| compound | space group | system | method | ΔH_f [eV atom⁻¹] | measured |
|---|---|---|---|---|---|
| orthorhombic CuTa2B2 | Cmmm, no. 65 | - | r²SCAN | -0.58 | - |
| triclinic Sr4ON2 | P-1, no. 2 | - | r²SCAN | -1.27 | - |
| orthorhombic SnAuCu2 | Pmmn, no. 59 | - | r²SCAN | 0.01 | - |
| orthorhombic ZrNi2O5 | Pnnm, no. 58 | - | r²SCAN+U | -1.90 | - |
| tetragonal Ga2CuCo3Ti2 | P4/nmm, no. 129 | - | GGA-PBEsol | -0.49 | - |
| trigonal In2Fe4O9 | P-3c1, no. 165 | - | r²SCAN | -1.67 | - |
| trigonal SnCuP | P-3m1, no. 164 | - | r²SCAN+rVV10 | -0.03 | - |
| monoclinic Fe2Rb2O3 | Cm, no. 8 | - | r²SCAN+U | -1.49 | - |
| Co3Cu3H2 | P-3m1 | - | r²SCAN | 0.09 | - |
| YCoGaTe5 | P1 | - | r²SCAN+rVV10 | -0.68 | - |
| LiNO3 | R-3c | - | r²SCAN | -1.03 | formation enthalpy -483.1 kJ/mol (298 K) |
| Rh2O3 | Immm | - | r²SCAN | -0.69 | Rh2O3 (phase not stated): formation enthalpy -91.5 kcal/mol (298 K) |
| TaAu2 | P4/nmm | no spin | r²SCAN | -0.10 | - |
| Li3AlS2 | P3m1 | - | r²SCAN | -1.00 | - |
| rhombohedral Y2Sr3Si3 | R-3m, no. 166 | - | r²SCAN | -0.42 | - |
| Hg3P2 | R-3m | - | r²SCAN+rVV10 | 0.11 | - |
| tetragonal CrCl2 | I41/a, no. 88 | - | r²SCAN+rVV10 | -1.43 | CrCl2 (orthorhombic, Pnnm): formation enthalpy -395.4 kJ/mol (298 K) |
| tetragonal SnHgK2Te4 | I-42m, no. 121 | - | r²SCAN+rVV10 | -0.69 | - |
| orthorhombic AlScMgSe4 | Imma, no. 74 | - | r²SCAN | -1.46 | - |
| monoclinic SnMg3O5 | C2/m, no. 12 | - | r²SCAN | -2.53 | - |
| rhombohedral VAg3O4 | R3m, no. 160 | - | r²SCAN | -1.21 | - |
| Cu2CoScO5 | Pna21 | - | r²SCAN+U | -1.68 | - |
| monoclinic Ti3O5 | C2/c, no. 15 | - | HSE | -3.06 | Ti3O5 (α): formation enthalpy -2456 kJ/mol, or -3.1818 eV/atom (298 K) |
| orthorhombic SnGe2Si | Pca21, no. 29 | - | r²SCAN | 0.04 | - |
| orthorhombic Li7O3 | Pmmn, no. 59 | - | r²SCAN | -1.76 | - |
| hexagonal Fe2CsO4 | P6322, no. 182 | - | r²SCAN+U | -1.53 | - |
| In2SbTe2 | P-3m1 | - | r²SCAN+rVV10 | -0.17 | - |
| Ca7La2Y2O9 | I4/mmm | - | r²SCAN | -2.85 | - |
| tetragonal In2Mg2SrN4 | P4/m, no. 83 | - | r²SCAN | -0.58 | - |
| orthorhombic ScSrO2 | Pmn21, no. 31 | - | r²SCAN | -3.11 | - |
| tetragonal InMg3Sr | I4mm, no. 107 | - | r²SCAN | -0.18 | - |
| Sr3BiN | P63/mmc | - | r²SCAN | -1.07 | - |